Compound, Space group, Case, Functional, Remark, Energy of formation [eV]
YSc2InN4, R3m, "neutral V_Y, supercell size: 32 atoms, reference: pure elements", PET-OMat-S+D3(BJ) (machine-learned potential), -, 8.44
ordered PbSe0.5Te0.5, P4mm, "neutral V_Pb (next to 2 Se and 4 Te), supercell size: 32 atoms, reference: pure elements", r2SCAN meta-GGA, -, 2.39
SnHfO4, Cmmm, "neutral V_Sn, supercell size: 24 atoms, reference: pure elements", GGA-PBEsol, -, 12.18
Mg2Ti3O8, P63mc, "neutral V_Mg (4-fold site), supercell size: 26 atoms, reference: pure elements", GGA-PBE, doubtful: it includes the strain energy of another functional's geometry, 8.14
HP3-silicon disulfide, -, "neutral Si_S, silicon-rich, 24 atoms/cell", GGA-PBEsol, -, 2.47
ordered TiS1.5Se0.5, P3m1, "neutral V_Se, supercell size: 24 atoms, reference: pure elements", PBE+D3(BJ), -, 2.69
PtSeTe, P3m1, "neutral V_Te, supercell size: 27 atoms, reference: pure elements", MACE-MPA-0 (machine-learned potential), doubtful: it relaxed to a cell whose proportions differ from the given one's by over 8%, 1.64
RbKRhF6, F-43m, "neutral F_i, supercell size: 36 atoms, reference: pure elements", GGA-PBE, doubtful: it includes the strain energy of another functional's geometry, 0.42
Cd2SeTe, P1, "neutral Te vacancy (site 1 of 3), 24-atom cell, from the pure elements", MACE-MPA-0 (machine-learned potential), -, 2.37
TiSi2C3, I-4m2, "neutral C_Si, supercell size: 54 atoms, reference: pure elements", MACE-MPA-0 (machine-learned potential), -, 3.65
Ba2CuO2Cl, R-3m, "neutral O_i, supercell size: 24 atoms, reference: pure elements", GGA-PBEsol, -, -0.80
Sb6SSe4Te4, Cm, "neutral S_i, supercell size: 30 atoms, reference: pure elements", PET-MAD-S 1.6+D3(BJ) (machine-learned potential), -, 0.94
BaSrZrNbO6, F-43m, "neutral Sr_Ba, supercell size: 40 atoms, reference: pure elements", LAK, doubtful: it includes the strain energy of another functional's geometry, -0.02
HfNbSnS6, P3m1, "neutral V_Hf, supercell size: 36 atoms, reference: pure elements", r2SCAN meta-GGA, doubtful: it includes the strain energy of another functional's geometry, 9.60
PbSn4Te5, I4/mmm, "neutral V_Sn (site 1 of 2), supercell size: 30 atoms, reference: pure elements", PET-OMat-S (machine-learned potential), -, 0.89
fcc palladium, -, "neutral Pd_i, supercell size: 27 atoms, reference: pure elements", GFN1-xTB (tight binding), -, 3.54
InGaO3, R32, "neutral V_O (next to 2 Ga and 2 In), supercell size: 40 atoms, reference: pure elements", GGA-PBEsol, -, 3.42
TiSiC2, P3m1, "neutral C vacancy (next to 1 Si and 3 Ti), 36-atom cell, from the pure elements", DFT-LDA, doubtful: it includes the strain energy of another functional's geometry, 1.13
Si2GeN4, P21/m, "neutral V_N (site 4 of 4), supercell size: 28 atoms, reference: pure elements", WC, doubtful: it includes the strain energy of another functional's geometry, 5.06
stishovite (SiO2), P42/mnm, "neutral O vacancy, 24-atom cell, O-rich", MACE-MPA-0 (machine-learned potential), -, 7.53
PdGa2Al2Ge, R3m, "neutral Ge-on-Pd antisite, 24-atom cell, from the pure elements", GGA-PBE, doubtful: it includes the strain energy of another functional's geometry, 2.39
Mg2SnBr6, -, "neutral Sn_Mg in a sheet, supercell size: 27 atoms, reference: pure elements", GGA-PBEsol, doubtful: it includes the strain energy of another functional's geometry, 2.28
TaNbO5, P2/m, "neutral V_Nb, supercell size: 28 atoms, reference: pure elements", SevenNet-0 (machine-learned potential), -, 16.74
Na2PS3, C2/m, "neutral P_i, supercell size: 36 atoms, reference: pure elements", PBE+D3, doubtful: it includes the strain energy of another functional's geometry, 3.23
InLiO, Cmmm, "neutral V_In, 24-atom supercell, -0.8% in-plane biaxial strain, (110)-oriented in the ordered crystal's frame, pure-element reservoirs", SevenNet-0 (machine-learned potential), -, 0.25
ordered AlTe0.5Se0.5, R3m, "neutral Al_i, supercell size: 28 atoms, reference: pure elements", PBE+D3, doubtful: it includes the strain energy of another functional's geometry, 2.02
MgCu2SnTe4, I-4, "neutral Mg_Sn, supercell size: 32 atoms, reference: pure elements", GGA-PBE, -, -0.62
InAlNSb, R3m, "neutral Al_Sb, supercell size: 28 atoms, reference: pure elements", PET-MAD-S 1.6 (machine-learned potential), -, 1.02
ordered Sc0.5Al0.5N, Pmmm, "neutral V_Sc, +1.6% equibiaxial strain in (100) ∥ cubic {110}, supercell size: 64 atoms, pure elemental reservoirs", r2SCAN+D3(BJ), doubtful: it includes the strain energy of another functional's geometry, 9.84
Hf6Al2CN, C2/m, "neutral Hf vacancy (next to 1 C and 1 N), 30-atom cell, from the pure elements", GGA-PBEsol, -, 4.26
Mg2Sn2As3, R3m, "neutral V_Mg (3-fold site), supercell size: 28 atoms, reference: pure elements", PW91, doubtful: it includes the strain energy of another functional's geometry, 1.20
ordered Hf0.8Zr0.2N, R-3m, "neutral Zr_Hf (site 2 of 2), supercell size: 30 atoms, reference: pure elements", MACE-MPA-0 (machine-learned potential), -, 0.16